First-principles data

Formula  Case  Method  Remark  ΔRA relative to the clean boundary [fΩ m²]  Specific resistance [fΩ m²]  Average reflection probability R [%]  Area-normalised Landauer conductance, G/A [×10¹⁵ S/m²]
Ag at the grain boundary of a Σ7 (321)[-111] symmetric tilt bicrystal of fcc Ir  substitutional (Ir replaced), solute loading 3.62 atoms per nm²  PBEsol + Landauer transport  the same calculation in r2SCAN missed its lab check on pure metals' clean boundaries; the solute changed the boundary's structure; the functionals differ widely on the added resistance; may not be converged  -0.062  0.661  57.2  0.8643